| Crystal | Case | Method | Remark | Energy change on adsorption of the intact molecule (negative if bound) [eV] |
|---|---|---|---|---|
| bare W(110) surface | tetrakis(dimethylamido)molybdenum adsorbed on a full inhibitor layer of acetic acid (bound by AcOH → C2H3O2* + ½ H2; 7.4 per nm²), 1.48 nm² supercell | optB88-vdW//r2SCAN+rVV10 | not checked against measurements | -0.72 |
| amorphous Si3N4 with 4.3 NH2 and 4.3 NH per nm² | iodoethane adsorbed, 1.16 nm² cell | r2SCAN+rVV10 | not checked against measurements; one patch of a glass that a learned potential made; the slab has a lower form | -0.60 |
| aminated m-HfO<sub>2</sub>(001) with 3.8 bridging NH<sub>2</sub>/nm² and 3.8 bridging OH/nm² | aniline adsorbed, 1.06 nm² supercell | optB88-vdW//r2SCAN+rVV10 | not checked against measurements; the slab has a lower form | -0.99 |
| bare Ru(0001) surface | H2 adsorbed on a full inhibitor layer of ethanol (bound by EtOH → C2H5O* + ½ H2; 5.7 per nm²), 1.57 nm² supercell | r2SCAN+rVV10 | this method missed its lab check on layers' densities and losses; includes a rearrangement of the surface; the adsorbed molecule has a nearly broken bond | -0.25 |
| amorphous Al2O3 with 7.2 OH per nm² | MoO2Cl2 adsorbed on a full inhibitor layer of butylphosphonic acid (bound by BuPO3H2 + OH* → PC4H10O3* + H2O; 5.4 per nm²), less one molecule per cell,, 1.11 nm² cell | r2SCAN+rVV10 | not checked against measurements; includes a rearrangement of the surface; one patch of a glass that a learned potential made; the reference layer relaxed to a lower form; the slab has a lower form | -1.21 |
| wurtzite CoO(0001) with 5.7 bridging OH per nm² (a model of cobalt's native oxide) | 3-hexyne adsorbed, 1.40 nm² cell | r2SCAN+rVV10 | not checked against measurements | -0.75 |
| bare Cu(111) surface | MoCl5 adsorbed on a full inhibitor layer of ethanol (bound by EtOH → C2H5O* + ½ H2; 4.7 per nm²), less one molecule per cell,, 1.48 nm² supercell | r2SCAN+rVV10 | not checked against measurements; the inhibitors move aside, over an unknown barrier | -3.89 |
| amorphous SiO<sub>2</sub> with 4.1×10¹⁴ OH/cm² | ZrCl4 adsorbed on a full inhibitor layer of (dimethylamino)trimethylsilane (bound by SiMe3(NMe2) + H* → SiC3H9* + C2H7N; 2.8 per nm²), less one molecule per cell,, 1.45 nm² supercell | ωB97M-V//r2SCAN+rVV10 | not checked against measurements; one patch of a glass that a learned potential made; the slab has a lower form | -1.06 |
| TiN(111), with a full layer of O in the places of the next N, and H on one O in three | 3-hexyne adsorbed, 0.93 nm² cell | RPBE//r2SCAN+rVV10 | not checked against measurements | 0.09 |
| amorphous TiO2 with 4.1 OH per nm² | bis(ethylbenzene)molybdenum adsorbed, 1.46 nm² cell | optB88-vdW//r2SCAN+rVV10 | not checked against measurements; an electron probably moves on adsorption; one patch of a glass that a learned potential made; the adsorbed molecule is an ion | -1.95 |
| bare Mo(110) surface | bis(cyclopentadienyl)dihydridomolybdenum adsorbed on a full inhibitor layer of butanethiol (bound by BuSH → C4H9S* + ½ H2; 5.9 per nm²), 1.54 nm² supercell | r2SCAN+rVV10 | not checked against measurements | -0.41 |